Simulation summary

- cubic KWO3 (Pm-3m), face: (1 0 0), rich: K: r²SCAN+rVV10 γ_(100) (most stable termination, K-rich limit) 0.41 J/m^2, work function Φ of the lowest-energy (100) surface termination at the K-rich limit 1.56 eV